Calculated properties

crystal  system  theory  remark  result
amorphous Ga-Zn oxide (Ga:Zn = 5:1)  O atom (bonded to 3 Ga; 3.32 Å from the defect) at an O vacancy (charge 0; the missing O was bonded to 3 Ga; nearest metals Ga at 1.5 Å, Ga at 1.5 Å, Ga at 2.0 Å, Ga at 3.2 Å and Zn at 3.3 Å)  LAK on r2SCAN geometries  such values missed their lab check; a learned potential made the glass  quadrupole coupling C_Q of ¹⁷O 5.92 MHz
a-InGaZnO4 at a low density of 5.53 g/cm³  O atom (bonded to 2 Ga and 1 Zn; 3.70 Å from the defect) at two interstitial H from a split H2 (charge 0; as one H on metal and a hydroxyl; the metals nearest to either H are Zn at 1.6 Å, Ga at 2.4 Å, Zn at 2.5 Å, Ga at 2.6 Å and Zn at 2.7 Å)  DFT (r2SCAN)  such values missed their lab check; a learned potential made the glass  quadrupole coupling C_Q of ¹⁷O -4.25 MHz; field-gradient asymmetry η 0.84
amorphous In-Zn oxide (In:Zn = 2:1)  O atom (bonded to 3 In and 1 Zn at 1.98 to 2.33 Å), defect-free, quenched sample 5  HSE06 on r2SCAN geometries  such values missed their lab check; a learned potential made the glass; the sign means little, as η is near 1  quadrupole coupling C_Q of ¹⁷O -3.21 MHz
non-crystalline In-Ga oxide of metal composition In:Ga = 1:2  O atom (bonded to 2 Ga; 3.14 Å from the defect) at interstitial H (charge -1; as a hydroxyl; nearest metals Ga at 2.4 Å, In at 2.7 Å, Ga at 2.8 Å, Ga at 3.1 Å and Ga at 3.2 Å)  HSE06 on r2SCAN geometries  such values missed their lab check; a learned potential made the glass; metals trap two of the electrons, and in HSE06 such forms are almost never as stable as charge +1; includes a lasting rearrangement of the glass  quadrupole coupling C_Q of ¹⁷O -5.93 MHz